Calculated properties

According to r2SCAN, Sr2PbO4 (Pbam) (remark: without LO-TO splitting) has a highest zone-center phonon of 533 cm⁻¹.